Calculated properties

| crystal | space group | system | theory | result |
|---|---|---|---|---|
| Li₃Sc₃SnGe₂ | P-62m, no. 189 | 119Sn Mössbauer spectrum | DFT-r2SCAN | Sn Mössbauer isomer shift with respect to CaSnO₃ or SnO₂ 1.80 mm/s; nuclear quadrupole splitting of Sn 0.92 mm/s; principal EFG component V_zz at the Sn site -11.1 ×10²¹ V/m²; (V_xx − V_yy)/V_zz at the Sn site 0.00 |
| LaNi₄In | Cmmm, no. 65 | - | DFT-r2SCAN | 400–700 nm absorption cross section per volume of a sphere in water in the small-particle limit 20 μm²/μm³; 700–1350 nm absorption cross section per volume of a sphere in water in the small-particle limit 4.6 μm²/μm³ |
| NaRa₂PuO₆ | Fm-3m, no. 225 | - | DFT-r2SCAN | energy separation to the next valence band of the same spin 0.00 eV |
| C18H17ClN2O2 | P-1 | - | r²SCAN + spin-orbit coupling | spin splitting of the valence band 0.00 meV; spin-splitting coefficient α_VB 0.00 eV Å; conduction-band spin splitting 0.00 meV; linear spin-splitting coefficient of the conduction band 0.00 eV Å |
| NiRuZnAl | Pmmm | - | DFT-r2SCAN | Ni 3d projected DOS at the Fermi level (states/eV per Ni atom) 0.38; Ru 4d projected DOS at the Fermi level (states/eV per Ru atom) 0.94; Zn 3d projected DOS at the Fermi level (states/eV per Zn atom) 0.044; Al 3p projected DOS at the Fermi level (states/eV per Al atom) 0.14 |
| BaCoRhGe₂ | I-4m2, no. 119 | - | DFT-r2SCAN | nearest-neighbour bond length d(Co–Ge) 2.38 Å; nearest-neighbour bond length d(Rh–Ge) 2.38 Å; nearest-neighbour bond length d(Ba–Ge) 3.44 Å |
| ZnCo(PO₄)(OH) | P-1, no. 2 | - | r²SCAN+U | m_h* along b 3.2 m₀ |
| NaEuPd4 | F-43m | - | DFT-r2SCAN | electronic density of states at the Fermi level N(E_F) 1.07 per eV per atom |